Computed values

Ra$_{3}$(O$_{2}$)F$_{4}$ [Immm] / r2SCAN+rVV10 / mean atomic volume: 21.0 Å3/atom
Ag$_{2}$ReO$_{4}$ [P3m1] / DFT (r2SCAN) / mean atomic volume: 18.2 Å3/atom
AgNiF4 [C2/m] / r2SCAN+U / mean atomic volume: 13.0 Å3/atom
KMn2F6 [Fd-3m] / DFT (PBE) / mean atomic volume: 16.6 Å3/atom